Computed values

- Cs4PbI6 (R-3c): DFT (PBE) atomic volume 54.4 Å³ per atom